3C-SiC, yttrium incorporated on the silicon sublattice (YSi), 1 × 10^20 defects per cm^3, each with charge +1 and 2 unpaired electrons, no phonon scattering by free carriers by HSE06 (partly with r2SCAN force constants) + T-matrix and Boltzmann transport (remark: the same calculation in r2SCAN missed its lab check on dopants that give free carriers; leaves out scattering by the defect's spin or reorientation; from a small supercell, whose images affect the defect strongly) => mean phonon-defect scattering rate at 2 THz (mass perturbation only) 0.37 ns⁻¹, mean phonon-defect scattering rate at 3 THz (mass perturbation only) 2.5 ns⁻¹, mean phonon-defect scattering rate at 4 THz (mass perturbation only) 13 ns⁻¹, mean phonon-defect scattering rate at 6 THz (mass perturbation only) 260 ns⁻¹, mean phonon-defect scattering rate at 8 THz (mass perturbation only) 100 ns⁻¹, mean phonon-defect scattering rate at 12 THz (mass perturbation only) 55 ns⁻¹
wurtzite ZnO (space group P63mc), Cr on Zn's site, charge +2, 2 unpaired electrons, no free-carrier scattering, 1e20 defects/cm³ by HSE06 (partly with r2SCAN force constants) + T-matrix and Boltzmann transport (remark: the same calculation in r2SCAN missed its lab check on dopants that give free carriers; leaves out scattering by the defect's spin or reorientation) => mean phonon-defect scattering rate at 1.5 THz (mass perturbation only) 0.034 ns⁻¹, mean phonon-defect scattering rate at 2 THz (mass perturbation only) 0.12 ns⁻¹, mean phonon-defect scattering rate at 3 THz (mass perturbation only) 1.4 ns⁻¹, mean phonon-defect scattering rate at 4 THz (mass perturbation only) 3.5 ns⁻¹
w-AlN, titanium incorporated on the aluminum sublattice (TiAl), 1 × 10^20 defects per cm^3, each with charge -1 and 2 unpaired electrons, no phonon scattering by free carriers by PBEsol (partly with r2SCAN force constants) + T-matrix and Boltzmann transport (remark: the same calculation in r2SCAN missed its lab check on dopants that give free carriers; leaves out scattering by the defect's spin or reorientation) => mean phonon-defect scattering rate at 2 THz (mass perturbation only) 0.087 ns⁻¹, mean phonon-defect scattering rate at 3 THz (mass perturbation only) 0.52 ns⁻¹, mean phonon-defect scattering rate at 4 THz (mass perturbation only) 2.1 ns⁻¹, mean phonon-defect scattering rate at 6 THz (mass perturbation only) 30 ns⁻¹, mean phonon-defect scattering rate at 8 THz (mass perturbation only) 35 ns⁻¹, mean phonon-defect scattering rate at 12 THz (mass perturbation only) 28 ns⁻¹
sapphire (Al<sub>2</sub>O<sub>3</sub>), zirconium incorporated on the aluminum sublattice (ZrAl), uncharged, spin moment 1 μ<sub>B</sub> per defect, 1e20 defects per cm³ by PBEsol (partly with r2SCAN force constants) + T-matrix and Boltzmann transport (remark: the same calculation in r2SCAN missed its lab check; leaves out scattering by the defect's spin or reorientation; sensitive to a small gap between the defect's levels) => mean phonon-defect scattering rate at 2 THz (mass perturbation only) 0.58 ns⁻¹, mean phonon-defect scattering rate at 3 THz (mass perturbation only) 4.4 ns⁻¹, mean phonon-defect scattering rate at 4 THz (mass perturbation only) 30 ns⁻¹, mean phonon-defect scattering rate at 6 THz (mass perturbation only) 170 ns⁻¹, mean phonon-defect scattering rate at 8 THz (mass perturbation only) 76 ns⁻¹, mean phonon-defect scattering rate at 12 THz (mass perturbation only) 37 ns⁻¹